crystal, space group, theory, remark, energy relative to the composition-weighted average of MgO and ZnO in their Fm3̄m forms [meV atom⁻¹]
ordered Mg₀.₂₅Zn₀.₇₅O, "Pm3̄m, No. 221", DFT-PBE, doubtful: it includes the strain energy of another functional's geometry, -9.883